First-principles data

crystal	space group	case	theory	result
PtSe2Te2V	Cm, monoclinic	↑↑↓	rVV10	net magnetic moment μ 0.06 μ_B/atom
NbSnPtSe6	R3	-	HISS+SOC	DOS near E$_F$ (about ±0.2 eV) 0.274 states/eV per atom
NbZrB$_2$	Amm2	-	r²SCAN	DOS near E$_F$ (about ±0.2 eV) 0.340 states/eV per atom; average electron speed at the Fermi level 5.175 10⁵ m/s
Ga$_2$Si$_2$Se$_7$	C2/m	-	GGA-PBEsol	VRH shear modulus G 16.29 GPa; Young's modulus (Voigt–Reuss–Hill average) 43.35 GPa; ν$_{VRH}$ 0.331; polycrystalline longitudinal sound velocity 3.768 km s⁻¹; polycrystalline shear wave velocity 1.895 km s⁻¹; Debye temperature Θ$_D$ from the average sound velocity 216.6 K